Calculations on Ni2GeO4 in I41/amd with r2SCAN yield a lattice constant a of 5.817 Å and a lattice constant c of 8.226 Å. Calculations on a 2D slab of VHfSe4 in P2/m (1L) with PET-OMat-S (machine-learned potential) (remark: doubtful: it includes the strain energy of another functional's geometry) yield a formation energy of -1.0 eV/atom. With PBEsol, we obtain for CoPd3Ag5Sn3 in P3m1 a density of 10.52 g/cm³, a mean distance to the nearest neighbour of 2.703 Å, a lattice constant a of 4.554 Å, a lattice constant c of 11.20 Å, a mean distance from Co to its 8 nearest neighbours of 2.749 Å and a mean distance from Pd to its 8 nearest neighbours of 2.772 Å. Calculations on cobalt replacing chromium in a sheet of Cr2F3Cl3 (Co doping level: 25%) with PBE+U (remark: doubtful) yield an electron affinity of 6.8 eV. Calculations on ordered BaTe0.25Se0.75 in Pm-3m with PBE+D4 yield a volume of 38 Å³/atom. Calculations on the (100) surface of Ta2Zr in I4/mmm (8.4 Å slab) with WC (remark: doubtful: it includes the strain energy of another functional's geometry) yield a surface energy of 2.4 J/m2. With HSE06, we obtain for ordered Hf0.5Ti0.5O2 in P-421m a computed smallest direct gap of 4.004 eV. Calculations on a 2D slab of ordered W0.5Mo0.5S2 in Cm (1L) with r²SCAN+D3(BJ) yield a mean electron effective mass of 0.38 m_e. Calculations on the (110) surface of Zr2CO in P4/mmm (9.2 Å slab) with PBEsol yield a surface energy of 1.5 J/m2. Calculations on SnZrGeSiO8 in Pm with PBEsol yield a hole mass (harmonic mean over directions) of 1.661 m_e, a shear modulus (Hill average) of 111.8 GPa, a Young's modulus (Hill average) of 287.3 GPa, a highest zone-centre vibration of the computed cell of 846.5 cm⁻¹, a Poisson's ratio (Hill average) of 0.285 and a longitudinal speed of sound in a polycrystal of 8.034 km/s. Calculations on Mg6SSe2Te3 in Cm with HSE06@PBE yield a computed band gap of 2.6 eV. Calculations on the (010) surface of BiZn in Pbca (8.1 Å slab) with PBE yield a surface energy of 0.1 J/m2. Calculations on molybdenum replacing titanium in ordered Zr0.2Ti0.8N in I4/m (site fraction 1/16) with r2SCAN (remark: doubtful: it includes the strain energy of another functional's geometry) yield a substitution energy of 3.1 eV. Calculations on ordered PbSe0.25S0.75 in Pm-3m with PBE0 (remark: doubtful: it includes the strain energy of another functional's geometry) yield an energy of mixing from PbS and PbSe in the Fm-3m structure of 9.754 meV/atom. Calculations on the (110) surface of alpha-MoSi2 (6.8 Å slab) with AM05 yield a density of states within about 0.2 eV of the Fermi level of 0.560 states/eV per atom. With PBE, we obtain for the (100) surface of rutile-type IrO2 (11.4 Å slab) a surface energy of 1.9 J/m2. Calculations on Ge substituting for Ga in TlGaSeTe in P-6m2 (1 in 8) with PBE+D3(BJ) yield a lattice constant a of 4.129 Å, a lattice constant c of 16.36 Å, a mean distance from the doped site to its 4 nearest neighbours of 2.659 Å and a change in volume per atom of 0.062 %. With PBEsol, we obtain for Zn substituting for Co in TaNbCo4 in F-43m (1 in 16) a density of states within about 0.4 eV of the Fermi level of 1.393 states/eV per atom. Calculations on the (0001) surface of Sr3AlN3 in P63/m (5.3 Å film) with PBEsol yield a surface energy of 0.6 J/m2. Calculations on AlIn3P2As2 in Fmm2 with PBE yield a mean distance from Al to its 4 nearest neighbours of 2.444 Å. Calculations on C49 TiSi2 in Cmcm with LDA yield a density of states within about 0.4 eV of the Fermi level of 0.281 states/eV per atom. Calculations on the (100) surface of In5N2P3 in Imm2 (3.9 Å film) with PBEsol yield an ionization energy of 5.5 eV. Calculations on a sheet of Sb2Se2Te in R3m (1 layer) with PBE+D3(BJ) yield a mean electron effective mass of 0.11 m_e. Calculations on the (0001) surface of Sn2W in P6222 (12.5 Å slab) with r2SCAN yield a surface energy of 0.9 J/m2.